[TASK] InAl4Sb5 (space group I-4): computed bandgap energy = 2.00 eV